Simulation summary

Task: estimate the hybrid DFT (HSE06) result for neutral O in an interstitial position (Oᵢ) in TiNbWN₃ (space group P6̄) (36 atoms per supercell, pure elements as reference) (remark: doubtful: it includes the strain energy of another functional's geometry).
Answer: defect formation energy 4.38 eV

Q: What does PET-OMat-S (machine-learned potential) give for a neutral P vacancy (site 3 of 6) in In6AlP6Sb (space group R3m) (42-atom cell, from the pure elements)?
A: The defect formation energy is 1.81 eV.

Task: estimate the DFT (r2SCAN) result for neutral antisite Pd on the Sc sublattice (PdSc) (next to 12 Cu and 4 Sc) in Sc₃PdCu₈ (space group P3m1) (36 atoms per supercell, pure elements as reference).
Answer: defect formation energy -0.43 eV

Q: What does DFT-PBEsol give for a neutral Te vacancy (VTe) (site 2 of 2) in La₈PtAs₃Te₄ (space group R3̄m) (32 atoms per supercell, pure elements as reference)?
A: The defect formation energy is 3.94 eV.

Q: What does DFT (r2SCAN) give for a neutral Te vacancy (VTe) (site 6 of 8) in MgCd₃Hg₄Te₈ (space group Pm) (32 atoms per supercell, pure elements as reference)?
A: The defect formation energy is 2.14 eV.

Q: What does BLYP give for a neutral Rh vacancy (Vac_Rh) in V₆RhGa (space group Pm3̄) (32 atoms per supercell, pure elements as reference) (remark: doubtful: it includes the strain energy of another functional's geometry)?
A: The defect formation energy is 3.57 eV.

Q: What does DFT (r2SCAN) give for neutral antisite Pd on the Cu sublattice (PdCu) (site 5 of 7) in Pd₃Cu₁₃ (space group Amm2) (32-atom supercell, Pd-rich conditions)?
A: The defect formation energy is -0.09 eV.

Q: What does DFT-PBEsol give for a neutral Sc vacancy (VSc) (site 3 of 3) in YSc₃Cu₄ (space group P4/mmm) (32 atoms per supercell, pure elements as reference)?
A: The defect formation energy is 2.68 eV.

Q: What does MACE-MPA-0 (machine-learned potential) give for neutral antisite Ti on the Rh sublattice (TiRh) (next to 4 Mg, 6 Rh and 4 Ti) in MgTi₂Rh₃ (space group P4/mmm) (24 atoms per supercell, pure elements as reference)?
A: The defect formation energy is 2.12 eV.

Task: estimate the hybrid DFT (HSE06) result for a neutral Zn vacancy (site 2 of 4) in Mg3IrZn8 (space group Cm) (36-atom cell, from the pure elements) (remark: doubtful: it includes the strain energy of another functional's geometry).
Answer: defect formation energy 0.63 eV

Q: What does r2SCAN+D3(BJ) give for a neutral Cs vacancy (VCs) (16-fold site) in Cs₂Li₄AsSb (space group Pmm2) (32 atoms per supercell, pure elements as reference) (remark: doubtful: it includes the strain energy of another functional's geometry)?
A: The defect formation energy is 1.97 eV.

Q: What does rSCAN give for a neutral Zr vacancy (VZr) in Mg₃Zr₂Ga₃ (space group Pmmm) (32 atoms per supercell, pure elements as reference) (remark: doubtful: it includes the strain energy of another functional's geometry)?
A: The defect formation energy is 2.16 eV.

Q: What does optB88-vdW give for a neutral native Au interstitial (Auᵢ) in MgAu₅Bi (space group P4/mmm) (28 atoms per supercell, pure elements as reference) (remark: doubtful: it includes the strain energy of another functional's geometry)?
A: The defect formation energy is -0.12 eV.

Q: What does DFT-PBEsol give for a neutral O interstitial in MgZr3N (space group Pmmm) (30-atom cell, from the pure elements)?
A: The defect formation energy is -4.99 eV.

Q: What does DFT-PBEsol give for a neutral Br vacancy (2-fold site) in CaTl2Br4 (space group P-1) (35-atom cell, from the pure elements)?
A: The defect formation energy is 3.72 eV.

Task: estimate the BLYP result for a neutral Mg interstitial in Mg3Cd3S4Te2 (space group Cm) (36-atom cell, from the pure elements) (remark: doubtful: it includes the strain energy of another functional's geometry).
Answer: defect formation energy 1.15 eV